At the PBE level, PtCoNi₂Ge₂Si₂ (#6) (under biaxial strain of -0.5% in the (010) plane) shows a near-Fermi-level density of states (DOS, window half-width ≈ 0.2 eV) of 0.315 states/eV per atom, an energy relative to the unstrained structure of 0.173 meV/atom and a direction-averaged in-plane stress σip (positive for tension) of -0.676 GPa.
At the HSE06@PBE level, TaNbO5 (Pmm2) (+3.6% shear strain between [100] and [010]) shows a calculated Eg (direct) of 4.579 eV.